GGA-PBE predicts that PtLi(11-20) (P-6m2, no. 187) (4.1 Å thick film) (remark: doubtful) has a density of states within about 0.2 eV of the Fermi level of 0.883 states/eV per atom.